Computed values

## CdAg3 in P-6m2
rSCAN results
mean density of states in a window of roughly ±0.2 eV centred on E_F: 0.276 states/eV per atom

## tetragonal PtSrGe3 in I4mm, No. 107, cell parameters taken from SrNiGe3
PBEsol results
mean density of states in a window of roughly ±0.2 eV centred on E_F: 0.293 states/eV per atom

## orthorhombic VTaC2 in Pmmn, No. 59
r2SCAN results
mean density of states in a window of roughly ±0.2 eV centred on E_F: 0.447 states/eV per atom
G_VRH: 218.5 GPa
Young's modulus (Voigt–Reuss–Hill average): 532.5 GPa
Hill-averaged Poisson ratio: 0.218
longitudinal acoustic velocity (polycrystalline average): 7.615 km/s
shear sound speed (polycrystalline): 4.571 km/s

## rhombohedral MoNbTa2C3 in R3m, No. 160
HSE06 results
mean density of states in a window of roughly ±0.2 eV centred on E_F: 0.359 states/eV per atom

## tetragonal Ru2YB2 in I4/mmm, No. 139
PBEsol results
mean density of states in a window of roughly ±0.2 eV centred on E_F: 0.554 states/eV per atom
G_VRH: 51.47 GPa
Young's modulus (Voigt–Reuss–Hill average): 126.1 GPa
C11: 146.9 GPa
C12: -1.66 GPa
C13: 64.00 GPa

## orthorhombic AuIrWV in Pmmm, No. 47
MS0 results
mean density of states in a window of roughly ±0.2 eV centred on E_F: 0.562 states/eV per atom
average Fermi velocity: 4.417 10⁵ m/s

## TiPd2 in I4/mmm, +2% uniaxial strain along [100]
PBEsol results
mean density of states in a window of roughly ±0.2 eV centred on E_F: 0.618 states/eV per atom
average Fermi velocity: 3.440 10⁵ m/s
uniaxial stress σ (positive in tension): -2.581 GPa

## trigonal Sn2AuNi2 in P3m1, No. 156, under 9 GPa pressure
PBEsol results
mean density of states in a window of roughly ±0.2 eV centred on E_F: 0.379 states/eV per atom

## tetragonal Mn3Al2Hf in P4/mmm, No. 123, +1.8% shear, axes [100] and [001]
TASK results
mean density of states in a window of roughly ±0.2 eV centred on E_F: 0.553 states/eV per atom
spin polarisation of the electronic states near the Fermi level: -40.05 %
maximum local spin moment: 3.708 Bohr magnetons

## tetragonal Rh3Ti2Mg in P4/mmm, No. 123
HSE06 results
mean density of states in a window of roughly ±0.2 eV centred on E_F: 0.497 states/eV per atom

## orthorhombic Zn2Ru3Si in Cmmm, No. 65
r2SCAN results
mean density of states in a window of roughly ±0.2 eV centred on E_F: 0.928 states/eV per atom

## tetragonal Rh5Ag2 in I4/mmm, No. 139
AM05 results
mean density of states in a window of roughly ±0.2 eV centred on E_F: 1.185 states/eV per atom